Computed values

crystal; symmetry; case; functional; remark; result
titanium aluminum nitride TiAlN₂; I4₁/amd; V_Al–B complex, B with 3 NN N, one host atom moved: Ti_Ti → Ti_Al; r2SCAN+rVV10 on rescaled r2SCAN geometries; "not checked against measurements; the lone vacancy reconstructs, with one Ti atom moved from its own site to a site of Al"; "vacancy trapping energy of interstitial boron neglecting zero-point energy (positive when trapping is favorable) 4.21 eV; vacancy trap binding energy for the boron interstitial (attraction positive, r2SCAN ZPVE included) 4.22 eV"
intermetallic Ni₂Al₃; P3̄m1; V_Al–B complex, most favorable of the nonequivalent Al sites, B surrounded by 6 Ni and 6 Al atoms; r²SCAN; "not checked against measurements; the lowest interstitial has a host atom off its site, which may take a high barrier to reach; in the undisturbed crystal it would dissolve less, bind to vacancies more strongly and perhaps move faster"; "vacancy trapping energy of interstitial boron neglecting zero-point energy (positive when trapping is favorable) 2.83 eV; ZPE-corrected binding energy of interstitial boron to the vacancy (positive for attraction) 2.84 eV"